DFT results

1. Si4GeSn3 in P2, +2% uniaxial strain along [010]: r2SCAN unit-cell edge length a 5.830 Å, b-axis lattice constant 6.037 Å, unit-cell parameter c 5.844 Å, density ρ 4.368 g/cm³, mean distance to the closest neighbouring atom 2.494 Å, shortest Ge–neighbor distance in the first coordination shell 2.472 Å
2. Sn2Mn3V3 in #6, -1% uniaxial strain along [010]: PBEsol electronic density of states near the Fermi level (within about 0.2 eV) 0.796 states/eV per atom, spin polarisation of the electronic states near the Fermi level 5.65 %, largest on-site spin moment 1.620 Bohr magnetons, E_strained − E_unstrained 0.819 meV/atom, σ (uniaxial, tension positive) -1.924 GPa